low-density a-InGaZnO4 model with ρ = 5.53 g·cm⁻³, O atom (bonded to 1 In and 2 Ga; 2.81 Å from the defect) at an O vacancy holding one H (charge +1; as H on metal; the missing O was bonded to 1 In, 1 Ga and 1 Zn; nearest metals Ga at 1.7 Å, Zn at 2.0 Å, In at 2.3 Å, Ga at 2.8 Å and Ga at 3.3 Å) by r²SCAN (remark: not checked against measurements; a learned potential made the glass; includes a lasting rearrangement of the glass; without the cell's charged background, about 0.2 eV higher per unit of positive charge; with the core hole its sign may differ) => O 1s BE shift (initial state only) vs. mean O BE of the defect-free film 0.93 eV, initial-state O 1s core-level shift (CLS) from the same atom's binding energy in the pristine structure 0.07 eV